Computed values

formula	space group	system	theory	remark	substitution energy [eV]
LuIn₃	Pm-3m	Zr-for-Lu substitution, 1 in every 8 substituted	PBE	doubtful: it includes the strain energy of another functional's geometry	0.5
WCrAl10	P312	Zn substituting for Al (site 2 of 5), 1 in 30	PBE	-	0.6
WMoSi₂C₄	P3m1	Ga-for-Si substitution (site 1 of 2), 1 in every 8 substituted	r2SCAN+SOC	doubtful: it includes the strain energy of another functional's geometry	1.6
2H-SiC	P63mc	In substituting for Si, 1 in 18	PBEsol	-	4.3
Sn₆C₅Ge	P3m1	P-for-Sn substitution (site 2 of 6), 1 in every 18 substituted	r²SCAN	-	-1.1
NbSiAs	P4/nmm	Cu substituting for Si, 1 in 8	r²SCAN	-	1.0
HfZrTi₂N₄	P-1	vanadium-for-Ti substitution, 1 in every 8 substituted	r²SCAN	-	1.6
Cd2ZnTe3	P3m1	Ga substituting for Zn, 1 in 4	PBE	-	0.7